With r²SCAN, we obtain for BaRu2O6 [P-31m, trigonal] an averaged Ba self-IFC of 75 N/m, an averaged Ru self-IFC of 537 N/m and an averaged O self-IFC of 199 N/m.

Calculations on Ir6Sn5B2 [P-62m, hexagonal] with r²SCAN yield a root-mean-square displacement of Ir along one axis at 0 K of 0.029 angstrom, a root-mean-square displacement of Sn along one axis at 0 K of 0.034 angstrom and a root-mean-square displacement of B along one axis at 0 K of 0.057 angstrom.

Calculations on Ti2Se [Pnnm, orthorhombic] with r²SCAN yield an averaged Ti self-IFC of 152 N/m and an averaged Se self-IFC of 192 N/m.

With HSE06 with spin–orbit coupling, we obtain for electron transport in swedenborgite (NaBe4SbO7) a S at carrier concentration 1e+18 cm⁻³ and T = 300 K of -451 μV K⁻¹, a S at carrier concentration 1e+19 cm⁻³ and T = 300 K of -261 μV K⁻¹, a S at carrier concentration 1e+20 cm⁻³ and T = 300 K of -120 μV K⁻¹ and a S at carrier concentration 1e+21 cm⁻³ and T = 300 K of -33 μV K⁻¹.